First-principles data

Formula  Space group  System  Functional  Remark  Result  expt.
Ti2HfBa3O9  P-3m1, trigonal  -  DFT (PBEsol)  doubtful  orientationally averaged effective hole mass (harmonic average) 1.186 mₑ  -
BeKAs  P-6m2, hexagonal  -  DFT (PBEsol)  without LO-TO splitting  highest-frequency Γ mode without LO–TO splitting 547 cm-1  -
RhZrP  F-43m, cubic  -  DFT (PBEsol)  -  electron band mass 0.38 mₑ  -
Nb2Ni4Al3Ge3  I4/mmm  -  MS-B86bl  -  average DOS within approximately ±0.4 eV of the Fermi level 0.343 states/eV per atom  -
SnSr2Ba3S6  C2, monoclinic  -  GAM  doubtful  orientationally averaged effective hole mass (harmonic average) 1.549 mₑ  -
Pt2Ti  Immm, orthorhombic  -  DFT (PBEsol)  -  bulk modulus B 244 GPa  -
MgGeAs2  I-42d, tetragonal  -  DFT (r2SCAN)  without LO-TO splitting  highest-frequency Γ mode without LO–TO splitting 293 cm-1  -
Zr2TiMgC  P4/mmm, tetragonal  -  PBEsol+DMFT  -  largest lasting magnetic moment of any d shell in the paramagnetic regime 0.192 μB; maximum short-time (τ = 0) d-shell moment 1.610 μB; quasiparticle mass enhancement 1.107  -
ZnNa2Cl4  Cmmm, orthorhombic  -  DFT (LDA)  -  calculated band-gap energy 4.5 eV  -
Li2TiF6  P-31m  -  DFT (PBEsol)  -  calculated band-gap energy 4.7 eV  -
MgHgSe2  I-42d  +2% uniaxial strain along [001], other dimensions held  DFT (PBEsol)  -  strain energy 2.089 meV per atom; longitudinal stress in uniaxial tension (+) or compression (−) 1.213 GPa  -
InPd3Mg3  R-3m, rhombohedral  -  DFT (LDA)  -  average DOS within approximately ±0.2 eV of the Fermi level 0.359 states/eV per atom  -
ZnCd2Te3  Cmc21, orthorhombic  -  vdW-DF2  -  electron band mass 0.05 mₑ  -
cubic double perovskite TaAlSr2O6  -  +2.4% uniaxial deformation along [001]  PET-OMat-S (machine-learned potential)  without LO-TO splitting  highest-frequency Γ mode without LO–TO splitting 827 cm-1  -
InCuSe2  I-42m, tetragonal  -  DFT (r2SCAN)  -  lattice parameter a 5.809 Å; unit cell dimension c 12.62 Å; volumetric mass density 5.245 g cm⁻³; average nearest-neighbor distance 2.357 Å; average distance from In to its 4 nearest neighbors 2.635 Å  InCuSe2 (I-42d): density 5.65 g/cm³ (298 K)
IrCdLiH6  F-43m, cubic  -  BLYP+D3(BJ)+SOC  -  lowest zone-centre optic mode frequency (negative when imaginary) -305.9 cm-1  -
tetragonal BaO2  I4/mmm, tetragonal  +1.5% uniaxial deformation along [110]  SCAN0  -  calculated smallest direct gap 4.771 eV  -
Ti3Te2  I4/mmm, tetragonal  -  r2SCAN+D3(BJ)  -  cell volume per atom 22 Å3/atom  -
VWSiGe3  Amm2, orthorhombic  -  PET-OMat-S (machine-learned potential)  without LO-TO splitting  highest-frequency Γ mode without LO–TO splitting 298 cm-1  -
ScSrBa2  P4mm, tetragonal  -  r2SCAN+SOC  -  average DOS within approximately ±0.2 eV of the Fermi level 1.455 states/eV per atom; avg. Fermi velocity v_F 1.952 10⁵ m/s  -
Ni6Ru3WMo2  C2/m, monoclinic  (001)-plane biaxial strain: -1.2%  PET-OMat-S (machine-learned potential)  -  cell volume per atom 13 Å3/atom  -
NaO3  P21, monoclinic  -  hybrid DFT (HSE06)  doubtful: it relaxed to a cell whose proportions differ from the given one's by over 8%  lowest zone-centre optic mode frequency (negative when imaginary) -360.6 cm-1  -
ZnPtRuZr  Pmmm, orthorhombic  -  DFT (r2SCAN)  -  average DOS within approximately ±0.2 eV of the Fermi level 0.171 states/eV per atom; avg. Fermi velocity v_F 5.778 10⁵ m/s; direction-averaged Drude plasma frequency 3.429 eV; directionally averaged resistivity–mean free path product 29.14 10⁻¹⁶ Ω m²  -
Au4Sc  I4/m, tetragonal  +0.8% uniaxial deformation along [110]  hybrid DFT (HSE06)  -  cell volume per atom 18 Å3/atom  -